Calculated properties

crystal & case & theory & shortest adsorbate-to-substrate H–Rh bond distance [angstrom] \\
\hline
H adatom on Rh(111) already carrying 7.9 NH species/nm² & supercell area of 1.01 nm² & rev-vdW-DF2 & 1.82 \\